Calculated properties

crystal & space group & method & energy of mixing from InP and InAs in the P63mc structure [meV/atom] \\
\hline
monoclinic ordered InAs₀.₇₅P₀.₂₅ & Cm, #8 & HSE06 hybrid DFT & 4.839 \\